Task: estimate the rev-vdW-DF2 result for a freestanding sheet of paralaurionite (HPbOCl) (2L).
Answer: cleavage energy 0.45 J/m2